Calculated properties

| Crystal | Space group | Case | Method | Result |
|---|---|---|---|---|
| Ra2BaBr6 | P-62m | - | r²SCAN+rVV10 | density 5.66 g/cm3; energy relative to competing phases -4 meV/atom; E_coh per atom 4.14 eV per atom |
| Zr₂CrH₆ | I4/mmm | non-spin-polarized | r²SCAN | density 5.62 g/cm3; E_coh per atom 3.56 eV per atom; density of states at the Fermi level 0.338 per eV per atom |
| TiRhBe₄ | Cmmm | - | r²SCAN | density 4.90 g/cm3; E_coh per atom 4.58 eV per atom; density of states at the Fermi level 0.56 per eV per atom |
| Cu₅Mn₄F₁₈ | C2 | - | r²SCAN | density 4.52 g/cm3; E_coh per atom 4.09 eV per atom |